compound & symmetry & system & theory & energy of formation [eV/atom] \\
\hline
triclinic SnBa15Te8O40 & P1, #1 & - & r2SCANh & -2.20 \\
rhombohedral Nb4TiBa6O18 & R-3m, #166 & without spin polarization & r2SCAN & -3.25 \\
orthorhombic GaCdMg & Pnma, #62 & - & r2SCAN+rVV10 & -0.07 \\
cubic AuFe3N & Pm-3m, #221 & - & r2SCAN & -0.08 \\
orthorhombic Fe4O5 & Cmcm, #63 & - & r2SCAN+U & -1.54 \\
Pd6C & C2/c & - & r2SCAN & 0.04 \\
tetragonal AgNiLu2 & P4/mmm, #123 & - & r2SCAN & -0.35 \\
orthorhombic SnBaNa & Imm2, #44 & - & r2SCAN+rVV10 & -0.55 \\
hexagonal TaSnSe2 & P-6m2, #187 & - & r2SCAN+rVV10 & -0.70 \\
rhombohedral HgBaO2 & R-3m, #166 & - & r2SCAN+rVV10 & -1.79 \\
triclinic V8BaO16 & P-1, #2 & - & r2SCAN+U & -2.60 \\
rhombohedral Mo31CrO48 & R3, #146 & - & r2SCAN+U & -1.94 \\